DFT results

At the r2SCAN level, CoNiPd₄ (space group Cmmm) shows a Co 3d orbital occupancy per atom of 7.6, a cobalt 3d band centre (filled states only, Fermi level at zero) of -2.68 eV, a Ni 3d orbital occupancy per atom of 8.7, a nickel 3d band centre (filled states only, Fermi level at zero) of -2.09 eV, a Pd 4d orbital occupancy per atom of 9.3 and a palladium 4d band centre (filled states only, Fermi level at zero) of -2.87 eV. According to r2SCAN, Y₂CuAgSn₂ (space group Pm) has an Y 4d orbital occupancy per atom of 2.1, an yttrium 4d band centre (filled states only, Fermi level at zero) of -2.43 eV, a Cu 3d orbital occupancy per atom of 9.7, a copper 3d band centre (filled states only, Fermi level at zero) of -3.56 eV, an Ag 4d orbital occupancy per atom of 9.7 and a silver 4d band centre (filled states only, Fermi level at zero) of -5.75 eV. At the r²SCAN+rVV10 level, Y₃InTe₂ (space group Immm) shows an Y 4d orbital occupancy per atom of 2.1, an yttrium 4d band centre (filled states only, Fermi level at zero) of -2.66 eV, an In 5s orbital occupancy per atom of 1.2, an indium 5s band centre (filled states only, Fermi level at zero) of -5.52 eV, an In 5p orbital occupancy per atom of 2.6 and an indium 5p band centre (filled states only, Fermi level at zero) of -1.27 eV. At the r²SCAN+rVV10 level, C₆H₃FeN₂O₅ (space group C2/c) shows a Fe 3d orbital occupancy per atom of 5.7, an iron 3d band centre (filled states only, valence band top at zero) of -4.91 eV, a C 2p orbital occupancy per atom of 2.1, a carbon 2p band centre (filled states only, valence band top at zero) of -6.51 eV, an O 2p orbital occupancy per atom of 4.7 and an oxygen 2p band centre (filled states only, valence band top at zero) of -4.55 eV.